Calculated properties

crystal	symmetry	case	method	remark	E_form [eV]
In2Ag5Au	Pbam	neutral indium on the silver site (site 2 of 3), 32-site supercell, all Δμ = 0 relative to the elemental phases	r2SCAN+D3(BJ)-ATM	-	0.28
CdCsN3O6	R3	neutral nitrogen self-interstitial, 33-site supercell, all Δμ = 0 relative to the elemental phases	LDA	doubtful: it includes the strain energy of another functional's geometry	1.78
InAuTi4N2	P-6m2	neutral vacant nitrogen site, 32-site supercell, all Δμ = 0 relative to the elemental phases	r²SCAN	-	4.75
NbZr3HfN5	R3m	neutral oxygen in an interstitial position, 30-site supercell, all Δμ = 0 relative to the elemental phases	HSE06	doubtful: it includes the strain energy of another functional's geometry	-0.70
Ti5Pt3	P63/mcm	neutral Ti vacancy (8-fold site), 32-atom cell, Ti-rich	HSE06	doubtful: it includes the strain energy of another functional's geometry	1.62
Ca2La2Ru	P4/mmm	neutral Ca-on-La antisite, 30-atom cell, from the pure elements	r2SCAN+SOC	doubtful: it includes the strain energy of another functional's geometry	0.21
GaPt2Mg	P4/mmm	neutral vacant platinum site, 32-site supercell, all Δμ = 0 relative to the elemental phases	PET-OMat-S (machine-learned potential)	-	1.52
Hf4CuS8	I-4m2	neutral Hf vacancy, 26-atom cell, from the pure elements	r²SCAN	-	6.28
TiZr3N4	P-1	neutral vacant titanium site, 32-site supercell, all Δμ = 0 relative to the elemental phases	r²SCAN	-	2.45
YNb2Fe2	I4/mmm	neutral N interstitial, 25-atom cell, from the pure elements	HSE06	doubtful: it includes the strain energy of another functional's geometry	-1.50
Sn2Pd4ScMg	R-3m	neutral vacant tin site, 32-site supercell, all Δμ = 0 relative to the elemental phases	GAM	doubtful: it includes the strain energy of another functional's geometry	2.66
Mn4VTi3	P4/mmm	neutral vacant titanium site (site 1 of 2), 32-site supercell, all Δμ = 0 relative to the elemental phases	PBEsol	doubtful: the cells may be in different spin or electronic states, so their differences needn't come from the stated change	4.66
AlIn3As3Sb	Pmm2	neutral vacant indium site (next to 3 As and 1 Sb), 32-site supercell, all Δμ = 0 relative to the elemental phases	BEEF-vdW	doubtful: it includes the strain energy of another functional's geometry	2.35
Pb3MgS4	R-3m	neutral magnesium on the sulfur site (next to 3 Mg and 3 Pb), 32-site supercell, all Δμ = 0 relative to the elemental phases	PBEsol	-	3.27
In2Ir3Zr2	R-3m	neutral vacant iridium site (11-fold site), 28-site supercell, all Δμ = 0 relative to the elemental phases	r²SCAN	-	2.14
La3Se2S	P-3m1	neutral Se interstitial, 24-atom cell, from the pure elements	r2SCAN+rVV10	doubtful: it includes the strain energy of another functional's geometry	0.10